With LDA, we obtain for B2 MnZn in Pm-3m (-3.6% biaxial strain in the (001) plane) a net magnetic moment of 0.00 μB per atom.

Calculations on TaYBa2F12 in C222 with HSE06@PBE yield a computed band gap of 7.37 eV.

With LDA, we obtain for ZnMg3O4 in Pm-3m a density of 4.606 g/cm³, a mean distance to the nearest neighbour of 2.089 Å, a lattice constant a of 4.178 Å and a shortest distance from Zn to another atom of 2.089 Å.

With r2SCAN, we obtain for Mo3TaS8 in P-6m2 ((0001) biaxial strain, ε∥ = +4.5%, ε⊥ = 0) a density of states within about 0.4 eV of the Fermi level of 0.191 states/eV per atom.

Calculations on VCrAs2 in P-3m1 with PBEsol yield a lattice constant a of 3.495 Å, a lattice constant c of 5.827 Å, a density of 6.810 g/cm³ and a mean distance to the nearest neighbour of 2.479 Å.

Calculations on Hf2PbBaO6 in P4/mmm (+5.4% shear deformation between [100] and [001]) with LDA yield a computed band gap of 3.19 eV.

With rigid-ion Morse (force field), we obtain for MgZnO2 in P3m1 (P3m1 order with 12% unlike pairs) an energy relative to the P3m1 order with 38% unlike pairs of 0.252 meV/atom.

With r2SCAN, we obtain for Pd6GeSi2 in P-6 (+2% uniaxial strain along [0001], other dimensions held) a mean distance to the nearest neighbour of 2.490 Å, a shortest distance from Pd to its first shell of neighbours of 2.437 Å and a longest distance from Pd to its first shell of neighbours of 2.961 Å.

With SevenNet-0 (machine-learned potential), we obtain for rutile VO2 in P42/mnm (ε_biax = +1.6% in the (100) plane) an energy relative to the unstrained cell of 3.675 meV/atom and a mean in-plane stress, positive in tension of 2.376 GPa.

With PBEsol, we obtain for Pb2Cs2ClBr5 in Fmm2 ((010) biaxial strain, ε∥ = -2.4%, ε⊥ = 0) a mean distance to the nearest neighbour of 2.997 Å, a shortest distance from Br to its first shell of neighbours of 2.918 Å and a longest distance from Br to its first shell of neighbours of 2.976 Å.

With GFN1-xTB (tight binding), we obtain for Ti2NiS2Se2 in Cm (-3% strain along [100], no Poisson relaxation) (remark: doubtful: it relaxed to a cell whose proportions differ from the given one's by over 8%) a density of states within about 0.2 eV of the Fermi level of 1.690 states/eV per atom, an energy relative to the unstrained cell of 3.982 meV/atom and a uniaxial stress, positive in tension of -3.229 GPa.

With PBE, we obtain for Mg2B in P42/mnm a formation energy of 0.38 eV per atom.

With rigid-ion Morse (force field), we obtain for SnGe2O6 in C2/c (-0.5% biaxial strain in the (001) plane) a lowest optical phonon at the zone centre (negative if imaginary) of 108.9 cm⁻¹.

Calculations on TiZrCa2O6 in I4/m with GW (G₀W₀@PBE) yield a computed smallest direct gap of 4.504 eV.

With MACE-MPA-0 (machine-learned potential), we obtain for ZrHfSr2O6 in P4/mbm a volume of 14.2 Å³ per atom.

With PBE+U, we obtain for CrAg2GeO5 in P4/nmm a volume of 13.6 Å³ per atom.

Calculations on 4H-SnS2 in P63mc with LDA (remark: doubtful: it includes the strain energy of another functional's geometry) yield a formation energy of -0.52 eV per atom. Measurements on SnS2 (P-3m1) find a formation enthalpy of -40 kcal/mol (298 K).

Calculations on AlPd2Si2 in P-3m1 with MACE-MPA-0 (machine-learned potential) yield a lowest optical phonon at the zone centre (negative if imaginary) of 57.12 cm⁻¹.

Calculations on CdS in P63/mmc (+1% uniaxial strain along [11-20]) with PBEsol yield a lowest optical phonon at the zone centre (negative if imaginary) of 55.94 cm⁻¹.

With SevenNet-l3i5 (machine-learned potential), we obtain for Al3TiN4 in P-43m a formation energy of -1.29 eV per atom.

Calculations on rutile GeO2 in P42/mnm (+1.5% uniaxial strain along [110]) with rigid-ion Morse (force field) yield a lowest optical phonon at the zone centre (negative if imaginary) of 218.1 cm⁻¹.

Calculations on BiAlO3 in R3 with PBE yield a hole mass (harmonic mean over directions) of 1.593 m_e.

With PET-MAD-S 1.6 (machine-learned potential), we obtain for ZnCdO2 in P3m1 ((0001) biaxial strain, ε∥ = +4.5%, ε⊥ = 0) an energy relative to the unstrained cell of 38.52 meV/atom and a mean in-plane stress, positive in tension of 9.079 GPa.

With PET-MAD-S 1.6 (machine-learned potential), we obtain for Al3In3N2Sb4 in P3m1 a shear modulus (Hill average) of 21.84 GPa, a Young's modulus (Hill average) of 58.31 GPa, an elastic constant C11 of 85.09 GPa, an elastic constant C12 of 44.19 GPa, an elastic constant C13 of 38.71 GPa and an elastic constant C33 of 121.8 GPa.